Computed values

Sr8Cu3In4N5 [Immm], (001) surface, ending in In over 2 In (out of CuIn2N) and In | r²SCAN | vacuum work function 4.10 eV
(010) Ga2PdSc surface [Cmcm], outermost layer Pd, subsurface 2 Ga | r²SCAN | vacuum work function 4.53 eV
(0001) Sn3Zr5P surface [P6_3/mcm], outermost layer a half-occupied layer of Zr2P, subsurface Zr3Sn3 | r²SCAN | vacuum work function 3.57 eV
(0001) Pd5Mn surface [P-62m], outermost layer MnPd2, subsurface 3 Pd | r²SCAN | vacuum work function 4.84 eV